Computed values

- Ba2GaVO6 (No. 225): DFT (PBEsol) Hill-averaged Poisson ratio 0.263, aggregate compressional wave velocity V_P 6.638 km s⁻¹, transverse acoustic velocity v_T in polycrystalline form 3.767 km s⁻¹, Debye temperature from elastic constants 543.0 K
- SnMg2F6 (No. 189), +1% axial strain in the [0001] direction: PET-OMat-S (machine-learned potential) E_strained − E_unstrained 0.345 meV/atom, uniaxial stress σ (positive in tension) 0.782 GPa
- ordered SrSn0.5Ge0.5O3 (No. 12), at the lattice parameters of Sr2SnRuO6: DFT (r2SCAN) avg. NN distance r_NN 2.086 Å, mean bond length between the Ge site and its 6 nearest neighbours 1.940 Å
- Y3ScO6 (No. 146), +1.6% strain along [0001], no Poisson relaxation: DFT (r2SCAN) (remark: doubtful) average electron effective mass 1.76 mₑ
- Ag2CdSiSe3Te (Cm): DFT (r2SCAN) hole effective mass (harmonic mean over directions) 0.837 mₑ
- C6H10N4O (No. 2), under 1 GPa: EV93 average electron effective mass 3.02 mₑ
- VTaSiC3 (No. 156), -1% axial strain in the [1-100] direction: CHGNet 0.3.0 (machine-learned potential) V/N 12.0 Å³ per atom
- Sc3Y2Ga2N7 (R3m), +2.4% biaxial strain in the (0001) plane: DFT (PBEsol) average electron effective mass 0.36 mₑ
- Hf3Zr3Ge2Si (No. 189): PET-OMat-S (machine-learned potential) G_VRH 57.21 GPa, Young's modulus (Voigt–Reuss–Hill average) 148.9 GPa, c11 198.4 GPa, c12 90.98 GPa, c13 96.52 GPa, c33 164.5 GPa
- RbCrSe2 (R-3m), spins 90° spiral: hybrid DFT (HSE06) (remark: doubtful: the k-mesh, or the interpolation on it, may be too coarse) magnetic energy difference ΔE vs. the FM-start calculation 65.19 meV per Cr atom
- strontium zincate (No. 123): PET-OMat-S (machine-learned potential) softest optical mode frequency at q = 0 (negative if unstable) -112.4 cm-1
- niobium monoarsenide (No. 62): DFT (PBEsol) (remark: doubtful: two programs disagree under PBEsol) 589 nm extinction coefficient 2.346